Simulation summary

Within PBEsol, ZrRh2Au (P4/mmm) is found to have a Debye temperature derived from elastic moduli of 374.9 K.